DFT results

| Crystal | Case | Theory | Remark | Result |
|---|---|---|---|---|
| reaction SiOF2(g) + e⁻ → SiOF⁻(g) + F(g) | - | CCSD(T)//ωB97X-D3(BJ) | not checked against measurements | thermochemical threshold at 0 K 3.27 eV |
| Mo(110) with 8.0 O/nm² on the terrace | etch step *MoO + *O → MoO2(g) (the Mo is an adatom, and takes O from the terrace), periodic surface cell, 1.12 nm² in area | RPBE//r2SCAN+rVV10 | not checked against measurements | transition-state energy relative to the initial state of the path 0.55 eV; reverse activation barrier relative to the adsorbed products 0.20 eV |